{"formula": "LiHCO3", "sg": "#9", "xc": "HSE", "calculated bandgap energy [eV]": 7.41}
{"formula": "BaSi6ON8", "sg": "#44", "xc": "DD-r²SCANH with spin-orbit coupling", "calculated bandgap energy [eV]": 6.69}